{"formula": "Mg9V10O24", "sg": "P-1", "case": "(001) surface", "xc": "r2SCAN+U", "adsorption energy of H on an anion [eV]": -0.50}
{"formula": "β-MoO4Zn", "case": "(010) facet", "xc": "r2SCAN+U", "adsorption energy of H on an anion [eV]": -0.58}
{"formula": "zinc-blende CoO", "case": "(110) facet", "xc": "r2SCAN+U", "adsorption energy of H on an anion [eV]": 0.09}
{"formula": "O11SrV6", "sg": "No. 40", "case": "(010) facet", "xc": "r2SCAN+U", "adsorption energy of H on an anion [eV]": -0.56}
{"formula": "spinel MnFe2O4", "sg": "Fd-3m", "case": "(100) surface, on: anion, u: Fe 4", "xc": "r2SCAN+U with 4 eV on Fe", "adsorption energy of H on an anion [eV]": -1.44}
{"formula": "La2NiTiO6", "sg": "P21/c", "case": "(010) surface, on: anion, u: Ni 5", "xc": "r2SCAN+U with 5 eV on Ni", "adsorption energy of H on an anion [eV]": -0.05}
{"formula": "GdMgNaO6W", "sg": "No. 4", "case": "(001) facet", "xc": "r2SCAN+U", "adsorption energy of H on an anion [eV]": 0.15}
{"formula": "Fe11O12", "sg": "No. 2", "case": "(010) facet, on: anion", "xc": "r2SCAN+U", "adsorption energy of H on an anion [eV]": -0.18}
{"formula": "CoFe4O8Zn", "sg": "No. 216", "case": "(100) facet", "xc": "r2SCAN+U", "adsorption energy of H on an anion [eV]": -1.11}
{"formula": "Cr3Li3O8Ti", "sg": "No. 166", "case": "(01-12) facet, on: anion", "xc": "r2SCAN+U", "adsorption energy of H on an anion [eV]": -0.15}
{"formula": "NdCrO3", "sg": "Pnma", "case": "(100) surface, on: anion", "xc": "r2SCAN+U", "adsorption energy of H on an anion [eV]": -0.46}
{"formula": "MgO6V2", "sg": "No. 62", "case": "(001) facet", "xc": "r²SCAN", "adsorption energy of H on an anion [eV]": -0.92}
{"formula": "gamma-Fe2O4Si", "sg": "No. 227", "case": "(01-12) facet", "xc": "r2SCAN+U", "adsorption energy of H on an anion [eV]": 0.56}
{"formula": "La2NiO6Zn", "sg": "No. 148", "case": "(10-14) facet, on: anion, u: Ni 0", "xc": "r2SCAN+U with 0 eV on Ni", "adsorption energy of H on an anion [eV]": -2.18}
{"formula": "Ba5O14V5", "sg": "No. 164", "case": "(201) facet", "xc": "r2SCAN+U", "adsorption energy of H on an anion [eV]": -0.22}
{"formula": "orthorhombic Mo3O12Sc2", "case": "(100) facet", "xc": "r²SCAN", "adsorption energy of H on an anion [eV]": 0.64}
{"formula": "Na2Ni3O5", "sg": "P-1", "case": "(10-3) surface", "xc": "r2SCAN+U", "adsorption energy of H on an anion [eV]": -1.44}
{"formula": "Ni2O7V2", "sg": "No. 14", "case": "(010) facet", "xc": "r2SCAN+U", "adsorption energy of H on an anion [eV]": -0.41}
{"formula": "HfMgO3", "sg": "No. 148", "case": "(11-20) facet, on: anion", "xc": "r²SCAN", "adsorption energy of H on an anion [eV]": 0.89}
{"formula": "Li3Mn3Ti2O10", "sg": "C2/m", "case": "(001) surface, on: anion", "xc": "r2SCAN+U", "adsorption energy of H on an anion [eV]": -0.85}
{"formula": "pyrochlore Gd2O7Ti2", "case": "(110) facet, on: anion", "xc": "r2SCAN+U", "adsorption energy of H on an anion [eV]": -0.22}
{"formula": "BaO11V6", "sg": "No. 63", "case": "(110) facet", "xc": "r2SCAN+U", "adsorption energy of H on an anion [eV]": -0.48}
{"formula": "Mg8O16V5", "sg": "No. 12", "case": "(01-1) facet, on: anion", "xc": "r2SCAN+U", "adsorption energy of H on an anion [eV]": -0.77}
{"formula": "CaHf15O31", "sg": "No. 1", "case": "(011) facet", "xc": "r²SCAN", "adsorption energy of H on an anion [eV]": -0.20}